{"compound": "α-cristobalite SiO2(101) with 4.9 single silanols per nm²", "system": "band of the symmetric C-H stretch of CH3 bonded to Al (one mode per cell) at the reacting site after the step O-SiMe3* + AlMe2(OiPr) → O-AlMe(OiPr)* + SiMe4 (earlier: SiMe3(NMe2) binds at O-H and loses NMe2 as HNMe2), 1.6 nm² cell", "method": "r2SCAN+rVV10", "remark": "such values missed their lab check in r2SCAN+rVV10; the product may have lower forms", "harm. freq. [cm⁻¹]": 3000, "Morse-estimated fundamental ν_01 [cm⁻¹]": 2872, "ω_harm (D in place of H) [cm⁻¹]": 2156}